Calculated properties

According to ωB97M-V//r2SCAN+rVV10, the reaction O-H* + Ru(dmbd)(CO)3 → O-Ru(CO)3(dmbd·H)* (Ru(dmbd)(CO)3 = tricarbonyl(2,3-dimethylbutadiene)ruthenium) on m-HfO2(-111) with surface hydroxyls present as bridging OH (2.3 nm⁻²) and terminal OH (2.3 nm⁻²) (1.31 nm² of surface per supercell) (remark: not checked against measurements) has a ΔE, separated reactants → adsorbed products, annealed surface of -0.54 eV.
At the optB88-vdW//r2SCAN+rVV10 level, the reaction [C2H3O2]* + CoCp(CO)2 → [C2H3O2]Co(C5H5)(CO)* + CO (CoCp(CO)2 = dicarbonyl(cyclopentadienyl)cobalt) at a full inhibitor layer of acetic acid (bound by AcOH → C2H3O2* + ½ H2; 6.7 per nm²) on bare Cu(111) surface (1.48 nm² of surface per supercell) (remark: not checked against measurements) shows a reaction energy from the separated reactants to the adsorbed products of 0.96 eV and an energy of the separated products relative to the separated reactants of 1.15 eV.
At the ωB97M-V//r2SCAN+rVV10 level, the reaction O-H* + Ru(EtCp)2 → O-Ru(EtCp)* + EtCpH (Ru(EtCp)2 = bis(ethylcyclopentadienyl)ruthenium) at a full inhibitor layer of (tert-butyl)(dimethylamino)dimethylsilane (bound by SiMe2(tBu)(NMe2) + H* → SiC6H15* + C2H7N; 2.1 per nm²), less one molecule per cell, on OH-terminated amorphous SiO2 (4.1 OH nm⁻²) (1.45 nm² of surface per supercell) (remark: not checked against measurements; one patch of a glass that a learned potential made; the slab has a lower form) shows a reaction energy from the separated reactants to the adsorbed products of 1.16 eV and an energy of the separated products relative to the separated reactants of 2.09 eV.
According to rev-vdW-DF2//r2SCAN+rVV10, the reaction [C7H5O2]* + MoCl5 → Cl* + [C7H5O2]MoCl4* at a full inhibitor layer of benzoic acid (bound by PhCOOH → C7H5O2* + ½ H2; 2.0 per nm²) on bare W(110) (1.48 nm² cell) (remark: not checked against measurements) has a reaction energy from the separated reactants to the adsorbed products of -1.38 eV.